DFT results

Calculations on SiHI2(ads) on NiSi(111) (Ni/Si-terminated, precovered with Cp at 1.9 × 10¹⁴ cm⁻²) (surface cell area 1.54 nm²) with rev-vdW-DF2 yield a Bader charge on the adsorbate (net) of -0.16 e, a work-function difference between the surface with and without the adsorbate of 0.46 eV and a highest harmonic wavenumber of the adsorbate of 2046 cm-1.